Computed values

[LDA] CuIn2AsSe2 (I-4m2): theoretical band gap = 0.00 eV
[HSE06] rutile MoO2 (P42/mnm), +1.5% biaxial strain in the (110) plane: theoretical band gap = 0.00 eV
[HSE06] orthorhombic Ca2LaPt2PdGe3 (No. 38), using the Ca2LaPt2PdSn3 cell parameters: theoretical band gap = 0.00 eV
[vdW-DF-cx] hexagonal MoMnIr6 (No. 187) (remark: not the ground state): theoretical band gap = 0.00 eV